First-principles data

Compound  Theory  In-Cl bond distance to the departing ligand in the reactant complex [Å]  sum of Wiberg-Mayer bond orders to the leaving ligand  Relaxed force constant (1/compliance constant) of the scissile bond [N/m]  sum of Bader atomic charges over the leaving ligand in the reactant [e]  Electronic dissociation energy with fragments kept at their geometries in the reactant [kJ/mol]
gas-phase reaction InCl2 → InCl + Cl  PBE0-D3(BJ)  2.352  0.95  178  -0.56  196
gas-phase reaction InCl2I → InClI + Cl  PBE0-D3(BJ)  2.304  0.91  223  -0.55  358